According to RPBE//rev-vdW-DF2, the reaction AlH(CH3)2Cl* → Al(CH3)2Cl* + H* on Al-terminated θ-CuAl2(001) (remark: an adsorbate has partly split) has an activation barrier from the adsorbed reactant of 0.43 eV.
At the RPBE//rev-vdW-DF2 level, the elementary step CHNC* + * → CH* + CN* on Ni(111) shows an activation barrier from the adsorbed reactant of 0.38 eV.